Relaxed structures from a DFT study of P on Si's site next to a vacancy of Si in ZrSiO4 (I41/amd)

They can include metastable forms, forms that only their symmetry keeps from distorting, and reference structures, such as a clean host or a free molecule. Many lattices were held, and may come from another functional. Learned potentials proposed many of the starting structures, and made any amorphous part.

A supercell with the defect (120 O, 1 P, 28 Si and 30 Zr atoms, net moment 1 μB), relaxed in HSE06:
179
Lattice="-9.9342 3.3114 -8.982 3.3114 9.9342 8.982 9.9342 -3.3114 -8.982" pbc="T T T"
O -0.018 0.402 -16.745
Si -0.03 1.63 -15.691
O -1.245 1.614 -14.6
O 1.189 1.621 -14.607
Zr -3.321 1.708 -14.191
O 3.308 -0.434 -13.8
O -0.011 3.753 -13.156
Zr -0.026 1.665 -12.72
O -4.535 1.657 -12.305
O -2.114 1.665 -12.295
O 2.065 1.661 -12.299
O 2.096 4.965 -11.652
Zr -0.006 4.968 -11.268
Zr 6.651 -1.664 -11.224
Si -3.327 1.645 -11.207
Si 3.262 1.661 -11.212
O -0.006 0.438 -10.815
O -6.616 2.867 -10.815
O -0.01 2.876 -10.809
O 3.292 0.436 -10.154
O 3.323 7.044 -10.153
O -3.323 2.881 -10.147
O 3.292 2.88 -10.145
Si 6.622 1.663 -9.756
Si -0.004 1.656 -9.734
Zr -3.316 4.959 -9.728
Zr 3.297 4.978 -9.722
O 5.398 -1.653 -9.298
O 7.812 -1.667 -9.308
O -5.392 4.979 -9.3
O -1.225 4.978 -9.331
O 1.214 4.978 -9.33
O 5.388 4.959 -9.313
O 1.218 1.649 -8.66
O -1.215 1.654 -8.653
O 5.383 1.668 -8.701
O 1.206 8.27 -8.645
Si -0.007 4.972 -8.272
Zr 3.321 8.309 -8.25
Si 6.614 -1.657 -8.219
Zr -3.312 1.633 -8.241
Zr 3.317 1.659 -8.227
Si -6.621 4.968 -8.236
O 3.317 -0.44 -7.815
O -3.29 3.75 -7.792
O 3.286 3.759 -7.789
O -3.291 6.184 -7.787
O 3.287 6.191 -7.793
O 0 3.748 -7.196
O -6.638 3.75 -7.156
O 6.64 3.766 -7.165
O -6.633 6.177 -7.15
O -0.008 6.176 -7.163
O 6.644 6.187 -7.169
O 6.61 -0.443 -7.138
Zr 6.66 1.667 -6.754
Zr 0.001 8.296 -6.778
Zr -0.002 1.623 -6.749
Si -3.314 4.963 -6.714
Si 3.311 4.979 -6.715
O -4.532 1.666 -6.311
O -2.088 1.663 -6.312
O 2.097 1.654 -6.321
O 4.535 1.662 -6.333
O 8.674 1.662 -6.292
O -4.527 8.277 -6.337
O -2.079 8.278 -6.305
O 2.067 8.269 -6.295
O 4.526 8.269 -6.317
O -4.56 4.961 -5.657
O 4.559 4.977 -5.662
O -2.13 4.974 -5.572
O 2.128 4.977 -5.573
O 8.739 5.004 -5.624
Zr -0.001 4.915 -5.355
Si 3.323 1.66 -5.251
Si 9.931 1.657 -5.282
Zr -6.681 4.97 -5.258
Zr 6.679 4.97 -5.262
Si -3.32 8.276 -5.252
Si -3.31 1.662 -5.24
Si 3.307 8.272 -5.245
O 0.002 2.864 -4.865
O 0.006 0.439 -4.829
O 6.599 0.448 -4.812
O 6.608 2.892 -4.819
O -6.615 7.049 -4.815
O -0.005 7.097 -4.782
O 6.631 7.06 -4.821
O -0.006 9.449 -4.748
O 3.326 0.445 -4.169
O -3.314 2.894 -4.171
O 3.323 2.89 -4.181
O 9.939 2.87 -4.173
O 3.322 7.046 -4.168
O -3.331 7.051 -4.175
O -3.326 9.486 -4.164
O 3.314 9.478 -4.151
P -0.005 8.26 -3.755
Si 0.003 1.662 -3.748
Si 6.609 1.675 -3.742
Zr -3.471 4.964 -3.744
Zr 3.47 4.961 -3.745
Zr 9.965 4.965 -3.736
Si -6.625 8.275 -3.749
Si 6.635 8.28 -3.746
O -5.454 4.97 -3.325
O -0.651 4.952 -3.305
O 0.652 4.956 -3.306
O 5.453 4.972 -3.327
O 7.867 4.962 -3.32
O -1.199 8.261 -2.796
O 1.187 8.26 -2.791
O -1.23 1.667 -2.697
O 1.24 1.665 -2.706
O 5.395 1.676 -2.661
O 7.83 1.662 -2.672
O -5.406 8.265 -2.665
O 5.411 8.266 -2.671
O 7.848 8.292 -2.664
Zr -3.344 8.289 -2.264
Zr 3.343 8.286 -2.263
Zr 3.288 1.646 -2.247
Si 6.672 4.964 -2.233
O -3.303 3.773 -1.878
O 3.298 3.772 -1.884
O -3.296 6.173 -1.886
O 3.296 6.17 -1.885
O 9.94 3.745 -1.829
O 9.937 6.181 -1.826
O -3.312 10.371 -1.835
O 6.64 3.748 -1.163
O 6.645 6.187 -1.172
O -0.011 10.367 -1.163
O 0.007 3.658 -1.039
O -0.01 6.303 -1.043
Si 3.309 4.969 -0.775
Si 9.935 4.962 -0.756
Si -3.308 11.587 -0.752
Zr -0.002 1.791 -0.71
Zr 0.003 8.145 -0.657
Zr 6.639 8.279 -0.748
O -2.127 8.288 -0.382
O 2.133 8.28 -0.378
O 2.118 1.651 -0.343
O 4.547 8.263 -0.343
O -2.14 4.971 0.329
O 2.138 4.973 0.329
O 4.55 4.965 0.278
O 8.72 4.968 0.329
O -4.52 11.575 0.33
O -2.096 11.6 0.33
Zr -0.001 4.958 0.485
Si -3.312 8.285 0.729
Si 3.323 8.269 0.731
Zr 6.608 4.964 0.751
O 6.63 7.058 1.169
O 0.013 9.525 1.217
O -0.02 2.862 1.258
O 0.015 7.078 1.259
O 3.319 7.065 1.82
O 3.317 9.488 1.809
O 9.923 7.061 1.858
Zr 3.269 4.97 2.234
Si 6.628 8.277 2.244
Zr -3.31 11.592 2.24
Si 0.025 8.306 2.283
O 1.253 4.964 2.688
O 5.413 8.284 3.322
O 7.841 8.267 3.328
O 1.24 8.314 3.362
Zr 3.322 8.275 3.751
O 3.331 6.184 4.164
O 0.001 10.389 4.831
Zr 6.617 8.285 5.235
O 2.111 8.272 5.67
O 4.538 8.276 5.659
Si 3.326 8.283 6.751
O 3.322 9.479 7.832
